{"compound": "Al3CaC2N", "space_group": "P6_3/mmc", "method": "r²SCAN", "density [g/cm³]": 3.12, "energy above competing phases [meV/atom]": 90, "cohesive energy [eV/atom]": 5.33}
{"compound": "NbHfSc2Ba6O12Br2", "space_group": "P4mm", "method": "r2SCAN+rVV10", "bulk modulus [GPa]": 84}
{"compound": "NaNi2O4", "space_group": "P21/m", "method": "r2SCAN+U", "shear modulus [GPa]": 31, "Young's modulus [GPa]": 82}
{"compound": "TaNF2", "space_group": "P-6m2", "method": "r2SCAN+rVV10", "magnetic moment [μB/atom]": 0.0}
{"compound": "Be2Y2CaP4ON10", "space_group": "P4bm", "method": "HSE", "calculated band gap [eV]": 4.5}
{"compound": "SiB31P32", "space_group": "R3m", "method": "r2SCAN+rVV10", "bulk modulus [GPa]": 169}
{"compound": "RbPaO3", "space_group": "Pm-3m", "system": "(001) surface", "method": "r2SCAN+rVV10", "surface energy [J/m2]": 1.1}
{"compound": "YTbLi2Te4", "space_group": "Cm", "system": "(010)-oriented surface", "method": "r2SCAN+rVV10", "surface energy [J/m2]": 0.8}
{"compound": "PtNiW", "space_group": "Ama2", "method": "r²SCAN", "bulk modulus [GPa]": 296}
{"compound": "TaZnMgN3", "space_group": "Cc", "method": "HSE", "calculated least direct gap [eV]": 4.05, "density [g/cm³]": 6.68, "energy above competing phases [meV/atom]": 31}
{"compound": "Pt4Sn5", "space_group": "P63/mmc", "method": "r²SCAN", "formation energy [eV/atom]": -0.5}
{"compound": "Ir2FeMg2", "space_group": "P4/nmm", "system": "(001)-oriented surface", "method": "r²SCAN", "work function [eV]": 2.8}